Simulation summary

| formula | symmetry | system | theory | remark | result |
|---|---|---|---|---|---|
| TiSi2 | Fddd | F_i diffusion, parallel to [100], the direction of most rapid migration, axes a, b, c in order of increasing length | RPBE + harmonic transition-state theory on rescaled r2SCAN geometries and vibrations | not checked against measurements; most of the impurity would be trapped at vacancies, so a measured diffusivity would be lower | base-10 logarithm of the diffusivity D (m²/s) at 100 °C -10.5; base-10 logarithm of the diffusivity D (m²/s) at 400 °C -9.0; base-10 logarithm of the diffusivity D (m²/s) at 800 °C -8.1; activation energy for diffusion from the Arrhenius slope at 400 °C 0.25 eV; log10 of the diffusion pre-exponential factor D_0 (m²/s) at 400 °C -7.1 |
| AlMeCl2 adsorbed on bare anatase TiO2(101) | - | adsorbed without dissociation, 0.86/nm² | ωB97M-V//r2SCAN+rVV10 | not checked against measurements; counts from the monomer, though the vapour can be largely dimers | adsorption energy (negative if bound) -2.58 eV |
| Si(001)-(2×1) with spectator H adatoms and a single C atom in the closest equivalent top-layer site without a direct bond to the reaction site | - | reaction SiHCl3(g) → SiHCl2* + Cl* (dissociative adsorption) at the two atoms of one dimer (bare Si and bare Si), slab model with a 2.36 nm² lateral cell | HSE06-D3(BJ)//r2SCAN+rVV10 | not checked against measurements | E_ads of the unreacted molecule (negative = bound) -0.61 eV; E(product) − E(separated reactants) -2.66 eV |
| amorphous gallium zinc oxide with an atomic Ga:Zn ratio of 1:1 | - | O atom (bonded to 2 Ga and 2 Zn at 1.85 to 2.11 Å), defect-free quenched configuration #2 | r2SCAN with semicore states | such values missed their lab check; a learned potential made the glass | electric quadrupole coupling constant C_Q of the O-17 nucleus 1.88 MHz |
| hexafluorobutadiene adsorbed on amorphous SiO2 with 4.1 Si-CH3 per nm² | - | adsorbed without dissociation, 0.69/nm² | r2SCAN+rVV10 | one small patch, and a learned potential made the glass; at best metastable, as a reacted form is lower in r2SCAN+rVV10 | surface deformation energy 0.04 eV; distortion energy of the adsorbate, E_dist,ads 0.10 eV; interaction energy of the strained adsorbate and surface in the distortion/interaction analysis -0.78 eV; nonlocal correlation contribution to the adsorption energy (dispersion) -0.53 eV |
| B_Si in ZrSi2(021) (Si termination, depth 5.3 Å) | - | axes c < a < b | BEEF-vdW on rescaled rev-vdW-DF2 geometries | the same calculation in rev-vdW-DF2 missed its lab check on pure metals | substitution energy E_sub with BH3 gas minus 3/2 H2 as the B reservoir and solid Si as the Si reservoir 0.96 eV |
| (Mg + Ta)-doped rutile TiO2 (8-f.u. cell, Ti sites substituted with 1 Mg and 2 Ta) | - | zero-stress geometry, most favorable configuration found, SG Imm2, directions from the ideal rutile cell, a ≤ b | DFT-PBEsol | the same calculation in PBEsol on the r2SCAN+rVV10 structure missed its lab check | aa component of the electronic dielectric tensor 6.27; bb component of the electronic dielectric tensor 6.27; high-frequency relative permittivity parallel to the c axis 7.11 |
| gas-phase reaction SnCl3I → SnCl2I + Cl | - | - | ωB97M(2)//PBE0-D3(BJ) | - | bond strength as the dissociation enthalpy at T = 298 K 346.2 kJ mol⁻¹ |